r2SCAN+rVV10 run on H2S on Ru(0001)-(1×1)-H with H in fcc hollow sites, adsorbed without dissociation, 0.99/nm² finished: minimum non-bonding separation of adsorbate S from surface Ru = 3.84 angstrom, largest S-H bond length change, adsorbed minus free molecule = 0.002 angstrom